DFT results

1. monoclinic hafnium dioxide, substitutional silver on the hafnium site, ground-state structure at each charge state q: HSE06 (remark: not checked against measurements) algebraically smallest eigenvalue of P_ij, the elastic dipole tensor, in the -3 charge state with E_F at the valence-band edge (positive if the crystal expands) 9.0 eV, P_2 (principal elastic dipole components ordered P_1 ≤ P_2 ≤ P_3, positive = expansive), q = -3, E_F = E_VBM 16.0 eV, P_1 in the -3 charge state for E_F = E_v (elastic dipole principal values ordered P_1 ≥ P_2 ≥ P_3, positive for dilatation of the crystal) 25.4 eV
2. 4H-carborundum, substitutional boron on the carbon site next to substitutional boron on the silicon site, ground-state structure at each charge state q: HSE06 (remark: not checked against measurements) lowest principal elastic dipole moment at charge 0 (positive sign: defect expands the lattice) -1.7 eV, median of the three elastic dipole tensor eigenvalues for the defect with charge 0 (positive when the crystal tends to expand) 0.3 eV, largest eigenvalue of the defect force-dipole tensor at charge 0 (positive when the defect expands the lattice) 1.1 eV
3. aluminium nitride, substitutional zinc on the aluminum site, ground-state structure at each charge state q: HSE06 (remark: not checked against measurements) algebraically smallest eigenvalue of P_ij, the elastic dipole tensor, in the -1 charge state with E_F at the valence-band edge (positive if the crystal expands) 0.0 eV, P_2 (principal elastic dipole components ordered P_1 ≤ P_2 ≤ P_3, positive = expansive), q = -1, E_F = E_VBM 9.0 eV, P_1 in the -1 charge state for E_F = E_v (elastic dipole principal values ordered P_1 ≥ P_2 ≥ P_3, positive for dilatation of the crystal) 9.0 eV
4. α-quartz silicon dioxide [P3_221], substitutional aluminum on the silicon site, ground-state structure at each charge state q: HSE06 (remark: not checked against measurements) algebraically smallest eigenvalue of P_ij, the elastic dipole tensor, in the -1 charge state with E_F at the valence-band edge (positive if the crystal expands) 0.7 eV, P_2 (principal elastic dipole components ordered P_1 ≤ P_2 ≤ P_3, positive = expansive), q = -1, E_F = E_VBM 1.6 eV, P_1 in the -1 charge state for E_F = E_v (elastic dipole principal values ordered P_1 ≥ P_2 ≥ P_3, positive for dilatation of the crystal) 4.2 eV
5. elemental silicon, gallium substitutional next to an indium substitutional, ground-state structure at each charge state q: DD-r²SCAN lowest principal elastic dipole moment at charge 0 (positive sign: defect expands the lattice) 0.2 eV, median of the three elastic dipole tensor eigenvalues for the defect with charge 0 (positive when the crystal tends to expand) 14.0 eV, largest eigenvalue of the defect force-dipole tensor at charge 0 (positive when the defect expands the lattice) 14.0 eV
6. beta-gallia [C2/m], substitutional germanium on the gallium site next to a missing oxygen atom, ground-state structure at each charge state q: HSE06 (remark: not checked against measurements) algebraically smallest eigenvalue of P_ij, the elastic dipole tensor, in the +1 charge state with E_F at the valence-band edge (positive if the crystal expands) -10.7 eV, P_2 (principal elastic dipole components ordered P_1 ≤ P_2 ≤ P_3, positive = expansive), q = +1, E_F = E_VBM -3.7 eV, P_1 in the +1 charge state for E_F = E_v (elastic dipole principal values ordered P_1 ≥ P_2 ≥ P_3, positive for dilatation of the crystal) 1.9 eV
7. beta-trisilicon tetranitride, substitutional carbon on the nitrogen site next to a missing nitrogen atom, ground-state structure at each charge state q: r2SCAN (remark: not checked against measurements) lowest principal elastic dipole moment at charge 0 (positive sign: defect expands the lattice) 0.2 eV, median of the three elastic dipole tensor eigenvalues for the defect with charge 0 (positive when the crystal tends to expand) 0.9 eV, largest eigenvalue of the defect force-dipole tensor at charge 0 (positive when the defect expands the lattice) 3.1 eV
8. α-aluminium oxide, hydrogen in an interstitial position next to an oxygen self-interstitial, ground-state structure at each charge state q: DD-r²SCAN (remark: not checked against measurements) algebraically smallest eigenvalue of P_ij, the elastic dipole tensor, in the -1 charge state with E_F at the valence-band edge (positive if the crystal expands) 11.2 eV, P_2 (principal elastic dipole components ordered P_1 ≤ P_2 ≤ P_3, positive = expansive), q = -1, E_F = E_VBM 18.3 eV, P_1 in the -1 charge state for E_F = E_v (elastic dipole principal values ordered P_1 ≥ P_2 ≥ P_3, positive for dilatation of the crystal) 34.7 eV